Calculated properties

Crystal & Case & Functional & Remark & Defect segregation energy, E$_{seg}$, from the MgO bulk to the boundary (negative for attraction) [eV] \\
\hline
diffusion of the O vacancy along the Σ5 (310)[001] symmetric tilt grain boundary in rock-salt MgO & net charge 0 e & GGA-PBEsol & the same calculation in r2SCAN missed its lab check; not relaxed in its magnetic state & -0.61 \\